Calculated properties

Compound	Symmetry	Case	Functional	Result
silicon carbide (SiC)	#216	C-site S at the 90° Si-core Shockley partial, Burgers vector 1/6⟨112⟩, line along ⟨110⟩, glide plane (111), core structure: glide set, with the double-period reconstruction, one defect per 12.3 Å of line	r2SCAN meta-GGA	S nearest-neighbour distance at the dislocation core (q = +2) 2.21 angstrom; q_Löwdin(S) at the dislocation core, defect charge q = +2 -0.07 e; distance of the lowest-energy site from the dislocation core centre, charge state +2 3.1 angstrom; ΔV/V (Voronoi) of its most favorable site in the clean core (q = +2) 11.9 %
germanium (Ge)	#227	S substituting for Ge at the 30° Shockley partial, Burgers vector 1/6⟨112⟩, line along ⟨110⟩, glide plane (111), core structure: glide set, with its core atoms paired along the line, one defect per 16.1 Å of line	r2SCAN meta-GGA	S nearest-neighbour distance at the dislocation core (q = 0) 2.32 angstrom; q_Löwdin(S) at the dislocation core, defect charge q = 0 -0.17 e; distance of the lowest-energy site from the dislocation core centre, charge state 0 1.0 angstrom; ΔV/V (Voronoi) of its most favorable site in the clean core (q = 0) 1.7 %